Simulation summary

MgRuIrO6 (P-31c), 99Ru Mössbauer spectrum | r2SCAN meta-GGA | isomer shift at Ru nuclei with respect to a metallic Ru absorber -0.05 mm/s | Ru quadrupole coupling constant 0.37 mm/s | principal EFG component V_zz at the Ru site 4.74 ×10²¹ V/m² | Ru quadrupolar asymmetry parameter η_Q 0.00
Sc5Bi3 (P63/mcm) | r2SCAN meta-GGA | Sc 3d partial density of states at the Fermi level per eV per Sc atom 0.87 | Bi 6s partial density of states at the Fermi level per eV per Bi atom 0.004 | Bi 6p partial density of states at the Fermi level per eV per Bi atom 0.052